Relaxed structures from a DFT study of P substituting for Si at the coincidence interface of tetragonal MoSi2(110) with O-terminated α-quartz SiO2(0001)

They can include metastable forms and reference structures, such as a clean host or a free molecule. Learned potentials proposed many of the starting structures, and made any amorphous part.

A periodic cell (Mo47O84PSi128), relaxed in r2SCAN with the first 48 atoms held:
260
Lattice="13.5521 0 0 6.7438 11.755 0 -0.2335 0.089 22.9267" pbc="T T T"
Si 16.516 5.208 0.252
Si 14.206 8.975 0.281
Si 16.353 10.419 0.336
Si 7.395 2.476 0.444
Si 11.933 5.32 0.374
Si 7.378 5.059 0.493
Si 9.69 6.48 0.521
Si 7.354 10.395 0.459
Si 11.919 10.469 0.474
Mo 9.691 11.632 0.635
Si 2.939 2.711 0.666
Mo 9.672 3.852 0.741
Mo 14.16 3.919 0.703
Mo 7.372 7.801 0.739
Mo 16.52 7.82 0.676
Mo 18.681 11.581 0.721
Si 5.207 1.284 0.845
Mo 5.17 3.839 0.82
Si 14.221 6.475 0.783
Mo 11.906 7.844 0.814
Mo 14.148 11.671 0.774
Si 9.551 1.259 0.918
Si 5.196 6.381 0.853
Si 9.777 9.135 0.862
Si 18.684 9.075 0.961
Si 13.561 1.619 1.105
Si 11.735 5.017 20.385
Si 16.52 6.663 20.63
Si 7.005 3.799 20.745
Si 12.997 10.16 20.708
Si 10.858 0.272 20.845
Si 2.146 1.629 20.866
O 11.549 3.495 20.899
Si 7.978 8.313 20.953
O 2.802 5.294 21.49
O 13.618 8.91 21.526
O 2.365 0.235 21.636
O 16.378 7.924 21.607
O 7.434 2.557 21.688
O 6.739 5.064 21.739
O 11.591 6.006 21.662
O 17.234 10.795 21.851
O 12.468 11.173 21.883
O 11.331 1.356 22
O 8.478 7.139 22.009
O 7.2 9.367 21.969
O 1.94 2.75 22.056
Si 11.523 3.014 22.494
Si 4.028 0.562 2.942
Mo 1.8 1.884 2.885
Si 8.575 3.204 2.91
Si 13.049 3.307 2.925
Si 6.303 4.481 2.929
Si 10.806 4.502 2.855
Si 15.31 4.529 2.896
Mo 8.554 5.827 2.94
Si 10.819 7.13 2.937
Si 15.356 7.147 2.921
Si 8.514 8.41 2.935
Si 13.06 8.453 2.914
Si 8.55 11.035 2.89
Si 13.07 11.02 2.9
Si 17.549 11.034 2.884
Si 8.533 0.552 3.006
Mo 6.289 1.891 3.013
Mo 10.834 1.871 2.987
Si 4.048 3.229 2.965
Mo 4.037 5.83 3.014
Mo 13.074 5.841 2.96
Si 6.311 7.115 2.977
Si 17.537 8.42 3.019
Mo 6.295 9.726 3.017
Mo 10.786 9.744 3.019
Mo 15.326 9.728 3.008
Si 13.071 0.471 3.065
Si 5.187 1.245 5.188
Si 0.67 1.257 5.209
Si 9.714 1.257 5.203
Si 2.892 2.545 5.189
Si 7.434 2.55 5.226
Si 11.941 2.557 5.213
Mo 14.201 3.847 5.195
Mo 5.166 3.857 5.231
Mo 9.691 3.857 5.207
Si 2.9 5.168 5.228
Si 7.442 5.163 5.195
Si 11.941 5.167 5.206
Si 9.662 6.45 5.179
Si 5.147 6.461 5.213
Si 14.177 6.465 5.178
Mo 7.419 7.766 5.238
Mo 11.933 7.767 5.216
Si 5.165 9.082 5.241
Si 9.676 9.081 5.202
Si 14.204 9.093 5.193
Si 7.407 10.364 5.245
Si 11.927 10.38 5.22
Si 16.434 10.376 5.197
Mo 9.648 11.708 5.207
Mo 14.182 11.693 5.238
Mo 18.701 11.688 5.24
Mo 16.449 7.773 5.253
Si 4.028 0.576 7.425
Mo 1.769 1.901 7.45
Si 15.321 7.123 7.44
Si 13.056 8.432 7.449
Si 8.566 0.607 7.467
Si 13.056 0.606 7.467
Mo 6.306 1.89 7.475
Mo 10.808 1.921 7.456
Si 4.05 3.212 7.464
Si 8.579 3.21 7.507
Si 13.058 3.196 7.529
Si 6.293 4.5 7.488
Si 10.813 4.484 7.525
Si 15.319 4.492 7.525
Mo 4.018 5.819 7.479
Mo 8.554 5.791 7.482
Mo 13.076 5.809 7.479
Si 6.292 7.115 7.499
Si 10.81 7.114 7.454
Si 8.544 8.404 7.489
Mo 6.272 9.706 7.496
Mo 10.792 9.725 7.456
Mo 15.295 9.741 7.51
Si 8.51 11.021 7.484
Si 17.586 11.05 7.494
Si 13.035 11.053 7.49
Si 17.609 8.454 7.551
Si 5.115 1.256 9.641
Si 2.912 2.448 9.649
Mo 5.142 3.849 9.623
Mo 9.573 11.669 9.638
Mo 18.709 11.7 9.646
Si 9.8 1.296 9.729
Si 14.143 1.252 9.674
Si 7.464 5.098 9.735
Si 12.028 5.078 9.747
Si 9.736 6.443 9.688
Si 14.178 6.415 9.725
Si 5.138 6.474 9.73
Mo 7.46 7.712 9.727
Mo 11.988 7.785 9.654
Mo 16.406 7.862 9.692
Si 9.723 9.034 9.73
P 14.241 9.169 9.744
Si 16.469 10.511 9.729
Mo 14.13 11.685 9.691
Si 7.375 2.557 9.751
Mo 14.281 3.801 9.783
Mo 9.736 3.857 9.779
Si 2.957 5.247 9.766
Si 7.361 10.323 9.78
Si 11.806 10.388 9.77
Mo 5.114 9.133 10.215
Mo 11.969 2.508 10.794
Si 15.657 3.985 11.835
Si 6.757 0.558 11.911
O 10.053 3.683 11.939
Si 7.644 6.729 11.924
Si 16.667 8.754 11.935
Si 8.934 11.374 11.906
Si 12.305 7.609 11.982
O 3.541 3.26 12.321
O 5.418 1.302 12.513
O 18.263 8.795 12.536
O 12.499 2.001 12.599
O 0.861 0.067 12.735
O 8.765 5.875 12.738
O 13.597 7.016 12.777
O 9.612 10.227 12.821
O 6.337 6.675 12.938
O 15.783 9.675 12.923
O 15.319 4.961 13.098
O 7.666 0.252 13.225
Si 9.438 4.448 13.217
O 11.317 8.126 13.162
Si 4.511 2.396 13.318
Si 13.391 1.044 13.551
Si 5.556 7.906 13.643
Si 14.36 6.047 13.829
Si 10.461 9.32 13.833
Si 15.243 10.813 13.943
O 8.24 3.628 14.01
O 5.56 3.367 14.069
O 3.504 1.602 14.308
O 10.615 4.824 14.278
O 6.687 8.851 14.312
O 12.392 0.137 14.455
O 14.387 1.892 14.528
O 11.524 10.308 14.541
O 13.236 5.277 14.679
O 15.34 6.976 14.725
O 4.452 7.337 14.661
O 16.504 11.464 14.672
O 9.379 8.607 14.784
O 14.199 10.094 14.937
Si 6.918 3.54 14.959
Si 2.249 1.839 15.323
Si 11.774 5.113 15.361
Si 7.891 8.713 15.403
Si 17.878 11.763 15.46
Si 16.701 7.096 15.597
Si 12.737 10.249 15.615
O 6.726 4.903 15.809
O 7.005 2.278 15.982
O 2.442 3.271 16.019
O 10.908 1.395 16.248
O 11.434 6.485 16.161
O 7.644 7.359 16.208
O 7.854 10.012 16.335
O 2.297 0.629 16.394
O 11.901 3.864 16.377
O 3.383 5.723 16.403
O 12.678 11.624 16.441
O 12.506 8.94 16.502
O 18.14 10.528 16.478
O 16.558 8.375 16.572
Si 7.269 5.963 16.898
Si 6.563 1.198 17.111
Si 2.709 4.43 17.104
Si 11.324 2.613 17.215
Si 11.964 7.597 17.209
Si 8.489 11.147 17.28
Si 17.354 9.488 17.448
O 8.623 5.364 17.541
O 14.833 4.862 17.724
O 7.914 0.76 17.902
O 10.001 3.118 18.002
O 6.104 6.293 17.97
O 13.24 7.012 17.997
O 5.399 1.791 18.071
O 10.722 8.059 18.15
O 12.477 2.069 18.213
O 3.743 3.878 18.204
O 9.703 10.533 18.166
O 7.264 11.657 18.185
O 4.914 8.717 18.345
O 16.252 10.337 18.29
Si 9.352 4.453 18.652
Si 14.174 5.933 18.748
Si 5.56 7.388 19.041
Si 15.337 11.501 18.965
Si 13.246 0.945 19.084
Si 4.54 2.761 19.053
Si 10.349 9.343 19.07
O 10.561 5.317 19.305
O 15.381 6.707 19.473
O 8.219 4.054 19.721
O 13.211 5.126 19.753
O 11.718 9.815 19.777
O 14.137 10.839 19.802
O 9.573 0.618 19.937
O 3.435 1.945 19.921
O 4.433 6.673 19.925
O 6.864 7.811 19.914
O 18.897 11.813 19.907
O 0.759 1.685 20.039
O 5.608 3.504 19.998
O 9.245 8.912 20.178

A periodic cell (Mo47O84PSi128), relaxed in r2SCAN with the first 48 atoms held:
260
Lattice="13.5521 0 0 6.7438 11.755 0 -0.2335 0.089 22.9267" pbc="T T T"
Si 16.516 5.208 0.252
Si 14.206 8.975 0.281
Si 16.353 10.419 0.336
Si 7.395 2.476 0.444
Si 11.933 5.32 0.374
Si 7.378 5.059 0.493
Si 9.69 6.48 0.521
Si 7.354 10.395 0.459
Si 11.919 10.469 0.474
Mo 9.691 11.632 0.635
Si 2.939 2.711 0.666
Mo 9.672 3.852 0.741
Mo 14.16 3.919 0.703
Mo 7.372 7.801 0.739
Mo 16.52 7.82 0.676
Mo 18.681 11.581 0.721
Si 5.207 1.284 0.845
Mo 5.17 3.839 0.82
Si 14.221 6.475 0.783
Mo 11.906 7.844 0.814
Mo 14.148 11.671 0.774
Si 9.551 1.259 0.918
Si 5.196 6.381 0.853
Si 9.777 9.135 0.862
Si 18.684 9.075 0.961
Si 13.561 1.619 1.105
Si 11.735 5.017 20.385
Si 16.52 6.663 20.63
Si 7.005 3.799 20.745
Si 12.997 10.16 20.708
Si 10.858 0.272 20.845
Si 2.146 1.629 20.866
O 11.549 3.495 20.899
Si 7.978 8.313 20.953
O 2.802 5.294 21.49
O 13.618 8.91 21.526
O 2.365 0.235 21.636
O 16.378 7.924 21.607
O 7.434 2.557 21.688
O 6.739 5.064 21.739
O 11.591 6.006 21.662
O 17.234 10.795 21.851
O 12.468 11.173 21.883
O 11.331 1.356 22
O 8.478 7.139 22.009
O 7.2 9.367 21.969
O 1.94 2.75 22.056
Si 11.523 3.014 22.494
Si 4.027 0.562 2.942
Mo 1.799 1.885 2.883
Si 8.575 3.205 2.908
Si 13.049 3.307 2.927
Si 6.302 4.483 2.926
Si 10.806 4.503 2.855
Si 15.31 4.529 2.898
Mo 8.554 5.828 2.939
Si 10.819 7.131 2.939
Si 15.355 7.147 2.923
Si 8.512 8.41 2.935
Si 13.06 8.453 2.914
Si 8.549 11.035 2.89
Si 13.069 11.02 2.901
Si 17.548 11.033 2.886
Si 8.533 0.551 3.005
Mo 6.287 1.893 3.011
Mo 10.833 1.871 2.986
Si 4.047 3.23 2.964
Mo 4.036 5.83 3.015
Mo 13.074 5.841 2.961
Si 6.309 7.116 2.979
Si 17.535 8.421 3.022
Mo 6.294 9.725 3.017
Mo 10.786 9.744 3.019
Mo 15.325 9.729 3.011
Si 13.069 0.47 3.065
Si 5.185 1.247 5.188
Si 0.666 1.254 5.207
Si 9.714 1.255 5.202
Si 2.889 2.544 5.184
Si 7.435 2.555 5.21
Si 11.939 2.557 5.213
Mo 14.201 3.845 5.196
Mo 5.166 3.856 5.229
Mo 9.687 3.858 5.206
Si 7.438 5.165 5.194
Si 11.941 5.167 5.205
Si 16.449 5.171 5.233
Si 5.144 6.46 5.22
Si 9.66 6.45 5.177
Si 14.177 6.465 5.184
Mo 7.418 7.766 5.24
Mo 11.931 7.77 5.219
Si 5.164 9.083 5.244
Si 9.674 9.083 5.204
Si 14.2 9.092 5.195
Si 7.407 10.365 5.249
Si 11.924 10.381 5.219
Si 16.43 10.375 5.212
Mo 9.644 11.707 5.201
Mo 14.175 11.703 5.236
Mo 18.7 11.687 5.239
Mo 16.449 7.767 5.256
Si 4.03 0.578 7.41
Mo 1.769 1.893 7.444
Si 4.03 3.218 7.45
Si 10.802 7.109 7.444
Si 8.565 0.609 7.466
Si 13.051 0.602 7.467
Mo 6.279 1.884 7.49
Mo 10.803 1.919 7.451
Si 8.579 3.21 7.495
Si 13.051 3.193 7.533
Si 6.285 4.496 7.494
Si 10.811 4.483 7.522
Si 15.31 4.496 7.539
Mo 4.016 5.815 7.494
Mo 8.546 5.788 7.482
Mo 13.071 5.806 7.473
Si 6.288 7.121 7.5
Si 15.32 7.141 7.458
Si 8.544 8.405 7.49
Si 13.057 8.428 7.475
Mo 6.277 9.709 7.501
Mo 10.79 9.731 7.459
Mo 15.306 9.757 7.486
Si 8.518 11.025 7.496
Si 13.044 11.035 7.483
Si 17.579 11.047 7.503
Si 17.609 8.462 7.554
P 5.137 1.293 9.616
Si 2.856 2.465 9.645
Mo 5.139 3.8 9.618
Mo 9.621 11.69 9.644
Mo 18.701 11.681 9.649
Si 14.131 1.242 9.671
Si 9.806 1.285 9.73
Si 7.432 2.589 9.728
Si 7.465 5.104 9.743
Si 12.027 5.091 9.748
Si 9.726 6.434 9.685
Si 5.15 6.472 9.732
Si 14.183 6.453 9.701
Mo 7.46 7.718 9.731
Mo 11.959 7.747 9.653
Mo 16.442 7.853 9.705
Si 9.73 9.035 9.736
Mo 14.083 11.762 9.685
Mo 14.238 3.8 9.763
Mo 9.739 3.856 9.776
Si 2.942 5.271 9.81
Si 14.193 9.146 9.764
Si 7.383 10.334 9.779
Si 11.851 10.332 9.771
Si 16.401 10.491 9.753
Mo 5.128 9.138 10.206
Mo 11.975 2.53 10.799
Si 2.214 4.048 11.782
Si 6.765 0.561 11.938
O 10.079 3.692 11.936
Si 7.659 6.729 11.924
Si 16.673 8.731 11.937
Si 8.966 11.407 11.914
Si 12.314 7.582 11.976
O 3.617 3.27 12.293
O 18.276 8.79 12.53
O 5.456 1.295 12.583
O 12.508 2.021 12.602
O 0.882 0.102 12.726
O 8.788 5.881 12.732
O 13.605 6.973 12.758
O 9.615 10.238 12.826
O 6.356 6.675 12.941
O 15.806 9.643 12.95
O 15.347 4.938 13.092
O 7.718 0.236 13.212
Si 9.46 4.456 13.216
O 11.367 8.165 13.157
Si 4.536 2.41 13.334
Si 13.398 1.058 13.551
Si 5.565 7.903 13.64
Si 14.382 6.02 13.818
Si 10.466 9.324 13.832
O 8.258 3.637 14.005
Si 15.258 10.79 13.954
O 5.574 3.387 14.094
O 3.497 1.632 14.306
O 10.636 4.834 14.277
O 6.688 8.847 14.323
O 12.391 0.135 14.434
O 14.378 1.89 14.557
O 11.495 10.316 14.58
O 13.26 5.26 14.681
O 15.351 6.964 14.713
O 4.459 7.325 14.651
O 9.378 8.567 14.745
O 16.508 11.437 14.706
O 14.181 10.085 14.92
Si 6.94 3.568 14.965
Si 2.251 1.869 15.331
Si 11.794 5.122 15.361
Si 7.907 8.726 15.397
Si 17.894 11.767 15.461
Si 16.707 7.107 15.59
Si 12.734 10.264 15.623
O 6.76 4.952 15.786
O 7.03 2.323 16.009
O 2.445 3.313 16.001
O 11.463 6.509 16.143
O 10.923 1.412 16.227
O 7.659 7.41 16.265
O 7.911 10.063 16.277
O 2.32 0.684 16.431
O 11.905 3.884 16.392
O 3.386 5.756 16.432
O 12.699 11.658 16.417
O 16.567 8.408 16.538
O 12.519 8.971 16.538
O 18.171 10.55 16.499
Si 7.285 5.988 16.905
Si 6.576 1.221 17.113
Si 2.712 4.45 17.109
Si 11.329 2.62 17.212
Si 11.972 7.613 17.212
Si 8.508 11.173 17.274
Si 17.363 9.5 17.442
O 8.632 5.37 17.543
O 14.831 4.867 17.73
O 7.92 0.768 17.907
O 10.004 3.116 18.001
O 6.109 6.287 17.976
O 13.238 7.018 18.008
O 5.404 1.796 18.074
O 10.718 8.063 18.144
O 12.479 2.065 18.21
O 3.743 3.88 18.202
O 9.707 10.542 18.169
O 7.261 11.648 18.173
O 4.909 8.709 18.339
O 16.256 10.342 18.285
Si 9.354 4.451 18.651
Si 14.172 5.937 18.753
Si 5.56 7.385 19.04
Si 15.338 11.502 18.965
Si 13.247 0.939 19.077
Si 4.539 2.765 19.053
Si 10.348 9.345 19.068
O 10.562 5.317 19.305
O 15.381 6.712 19.475
O 8.218 4.053 19.718
O 13.213 5.128 19.759
O 11.718 9.812 19.779
O 14.137 10.837 19.799
O 9.572 0.618 19.94
O 3.435 1.948 19.922
O 4.433 6.672 19.927
O 6.862 7.814 19.915
O 18.896 11.812 19.905
O 0.762 1.677 20.033
O 5.606 3.507 20.001
O 9.244 8.913 20.177

A slab (Mo47O84PSi128, net moment 1.7 μB), relaxed in r2SCAN with the first 48 atoms held:
260
Lattice="13.5521 0 0 6.7438 11.755 0 0 0 35.76" pbc="T T F"
Si 11.735 5.017 15.068
Si 16.52 6.663 15.313
Si 7.005 3.799 15.428
Si 12.997 10.16 15.391
Si 10.858 0.272 15.528
Si 2.146 1.629 15.549
O 11.549 3.495 15.582
Si 7.978 8.313 15.636
O 16.354 5.294 16.173
O 13.618 8.91 16.209
O 2.365 0.235 16.319
O 11.591 6.006 16.345
O 16.378 7.924 16.29
O 7.434 2.557 16.372
O 6.739 5.064 16.422
O 17.234 10.795 16.534
O 12.468 11.173 16.567
O 11.331 1.356 16.683
O 1.94 2.75 16.739
O 8.478 7.139 16.692
O 7.2 9.367 16.652
Si 11.523 3.014 17.177
Si 16.282 5.297 17.862
Si 13.972 9.064 17.891
Si 16.12 10.508 17.946
Si 11.7 5.409 17.984
Si 7.162 2.565 18.054
Si 7.144 5.148 18.103
Si 9.457 6.569 18.131
Si 7.121 10.484 18.069
Si 11.685 10.558 18.084
Mo 9.457 11.721 18.245
Si 2.705 2.8 18.276
Mo 13.926 4.008 18.313
Mo 7.139 7.89 18.349
Mo 16.287 7.909 18.286
Mo 18.447 11.67 18.331
Mo 7.171 0.005 18.384
Mo 4.936 3.928 18.43
Mo 9.439 3.941 18.351
Si 13.987 6.564 18.393
Mo 11.673 7.933 18.424
Si 9.317 1.348 18.528
Si 4.974 1.372 18.454
Si 4.962 6.47 18.463
Si 9.544 9.224 18.472
Si 18.451 9.164 18.571
Si 13.327 1.708 18.715
O 4.016 2.944 6.505
O 4.983 1.688 6.688
O 5.428 7.735 6.849
O 13.778 0.626 6.863
O 8.923 5.307 6.885
O 11.014 8.501 6.967
O 15.116 11.375 7.112
O 15.074 5.351 7.187
O 7.628 11.171 7.71
Si 4.433 2.479 7.996
O 8.37 6.203 8.108
O 17.596 9.544 8.066
O 11.454 7.613 8.239
O 15.634 4.368 8.332
Si 5.095 8.263 8.331
Si 9.088 4.775 8.403
O 16.237 9.175 8.428
Si 13.546 0.547 8.461
Si 10.581 8.975 8.453
Si 15.378 10.634 8.486
Si 14.602 5.572 8.723
O 5.468 3.342 8.871
O 3.417 1.701 8.966
O 8.162 3.586 8.967
O 9.079 8.89 8.962
O 12.121 0.212 9.08
O 10.517 4.702 9.113
O 6.399 8.835 9.103
O 13.123 5.208 9.182
O 11.348 10.197 9.18
O 4.348 7.21 9.314
O 14.045 10.123 9.268
O 14.308 1.578 9.436
O 16.227 11.608 9.484
O 15.198 6.769 9.616
Si 6.767 3.548 9.797
Si 7.784 8.754 9.906
Si 11.77 5.09 10.047
Si 2.24 1.772 10.06
Si 12.688 10.22 10.106
Si 10.925 0.047 10.152
Si 16.658 7.015 10.311
O 6.63 4.961 10.568
O 7.831 7.364 10.733
O 6.849 2.328 10.848
O 2.299 3.211 10.776
O 11.477 6.481 10.827
O 7.867 10.002 10.944
O 10.853 1.418 10.999
O 12.668 11.582 10.987
O 2.452 0.579 11.141
O 11.973 3.877 11.106
O 3.409 5.649 11.138
O 12.577 8.937 11.087
O 18 10.539 11.129
O 16.549 8.274 11.331
Si 7.287 6.074 11.529
Si 6.498 1.089 11.808
Si 2.72 4.363 11.816
Si 12.04 7.62 11.831
Si 11.323 2.638 11.919
Si 8.499 11.106 11.929
Si 17.297 9.471 12.123
O 8.594 5.429 12.245
O 14.879 4.822 12.501
O 7.881 0.682 12.563
O 6.133 6.5 12.576
O 13.293 7.012 12.642
O 10.001 3.185 12.688
O 3.799 3.754 12.844
O 10.805 8.069 12.798
O 7.251 11.66 12.803
O 5.361 1.558 12.874
O 12.451 2.073 12.943
O 9.649 10.467 12.881
O 16.197 10.281 13.005
O 18.443 8.818 13.08
Si 9.337 4.507 13.334
Si 14.187 5.938 13.437
Si 15.329 11.48 13.646
Si 13.248 0.925 13.744
Si 4.568 2.669 13.742
Si 5.538 7.471 13.715
Si 10.365 9.305 13.743
O 10.548 5.351 14.017
O 15.357 6.734 14.196
O 8.23 4.089 14.431
O 13.206 5.151 14.447
O 11.713 9.813 14.477
O 14.146 10.862 14.54
O 12.171 0.048 14.615
O 9.581 0.608 14.608
O 4.425 6.691 14.582
O 6.83 7.838 14.638
O 14.325 1.653 14.71
O 3.457 1.943 14.67
O 5.637 3.468 14.653
O 9.279 8.84 14.87
Mo 1.567 1.971 20.509
Si 8.337 3.291 20.51
Si 12.815 3.396 20.532
Si 6.065 4.567 20.544
Si 10.572 4.592 20.456
Si 15.077 4.618 20.504
Si 10.585 7.223 20.544
Si 15.122 7.237 20.524
Si 8.28 8.501 20.545
Si 12.828 8.548 20.521
Si 8.319 11.128 20.502
Si 12.836 11.111 20.514
Si 17.316 11.126 20.496
Si 8.296 0.642 20.617
Si 3.797 0.654 20.557
Mo 6.053 1.975 20.63
Mo 10.599 1.964 20.602
Si 3.815 3.317 20.575
Mo 3.802 5.921 20.624
Mo 8.319 5.917 20.556
Mo 12.839 5.934 20.572
Si 6.077 7.205 20.585
Si 17.302 8.512 20.626
Mo 6.065 9.819 20.627
Mo 10.553 9.837 20.639
Mo 15.092 9.822 20.625
Si 12.837 0.568 20.679
Mo 2.674 0.045 22.843
Si 4.95 1.336 22.816
Si 9.48 1.341 22.798
Si 13.994 1.354 22.824
Si 2.667 2.642 22.804
Si 7.188 2.632 22.837
Si 11.709 2.642 22.844
Mo 4.932 3.942 22.846
Mo 9.454 3.939 22.814
Mo 13.969 3.941 22.809
Si 7.2 5.254 22.803
Si 11.711 5.263 22.789
Si 16.223 5.255 22.84
Si 4.916 6.546 22.819
Si 9.427 6.547 22.781
Si 13.948 6.564 22.774
Mo 11.699 7.869 22.832
Si 9.443 9.175 22.814
Si 13.965 9.185 22.803
Si 18.488 9.175 22.836
Si 7.18 10.464 22.846
Si 11.7 10.48 22.846
Si 16.201 10.471 22.813
Mo 7.206 0.032 22.871
Mo 11.726 0.028 22.853
Mo 7.179 7.864 22.854
Mo 16.221 7.866 22.857
Si 10.553 4.595 25.035
Si 15.105 7.241 25.04
Si 3.79 0.657 25.081
Si 8.323 0.691 25.134
Si 12.845 0.693 25.093
Mo 1.561 2 25.074
Mo 6.056 1.98 25.12
Mo 10.612 1.995 25.122
Si 3.814 3.296 25.146
Si 8.328 3.294 25.063
Si 6.039 4.572 25.089
Si 15.086 4.605 25.108
Mo 3.791 5.891 25.087
Mo 8.312 5.896 25.073
Mo 12.844 5.916 25.06
Si 6.049 7.199 25.123
Si 10.585 7.225 25.062
Si 8.31 8.491 25.095
Si 12.815 8.524 25.092
Si 17.37 8.527 25.098
Mo 6.03 9.826 25.116
Mo 10.557 9.818 25.082
Mo 15.085 9.839 25.101
Si 8.298 11.122 25.104
Si 17.356 11.136 25.1
Si 12.829 3.311 25.172
Si 12.83 11.143 25.151
Si 13.958 1.538 27.244
Mo 9.482 3.97 27.223
Si 11.635 5.255 27.193
Mo 7.21 0.068 27.342
Mo 11.776 0.075 27.334
Si 7.236 2.675 27.317
Si 7.119 5.196 27.302
Si 9.498 6.586 27.319
Si 13.996 6.674 27.252
Mo 7.158 7.78 27.267
Mo 11.73 7.819 27.277
Mo 16.254 7.978 27.251
Si 16.221 10.66 27.31
Mo 9.331 11.724 27.287
Si 4.881 1.175 27.352
Si 2.693 2.469 27.359
Mo 4.924 3.879 27.376
Mo 13.946 4.074 27.354
Si 16.259 5.462 27.384
Si 4.921 6.532 27.415
Si 9.486 9.122 27.367
Si 13.944 9.255 27.361
Si 7.216 10.235 27.358
Si 11.604 10.405 27.388
Si 9.498 1.407 27.467
Mo 18.439 9.179 27.598
Mo 11.688 2.682 27.668
Si 0.393 0.087 29.068
Si 2.64 3.948 29.105
Si 12.828 5.819 29.146
P 8.321 5.878 29.059
Si 5.997 2.038 29.194
Si 15.541 9.411 29.248
